[MN15] trigonal SiC (silicon carbide) in No. 156, Nb substitutional on Si (site 3 of 5), site fraction 1/35: theoretical widest gap near the Fermi level = 2.649 eV, theoretical gap between filled and empty levels = 0.000 eV, net spin moment of the cell = 1 μB, largest spin moment on one atom = 0.603 μB [lab value: undoped SiC (phase not stated): band gap 3.0 eV (indirect, at low temperature)]
[hybrid DFT (HSE06)] Cs7RbAs2I2 in Pm: theoretical band gap = 0.29 eV